DFT results

DD-PBE0 run on amorphous Ga_1Sn_2Zn_4O_x (remark: a learned potential made the glass; not checked against measurements) finished: electronic dielectric constant = 3.63